Calculated properties

Q: What does r2SCAN+rVV10 give for IrCo3 [Imm2]?
A: The N(E) within ~0.4 eV of EF is 0.853 states/eV per atom, the spin polarization near the Fermi level is -44.29 % and the largest atomic spin magnetic moment is 1.943 Bohr magnetons.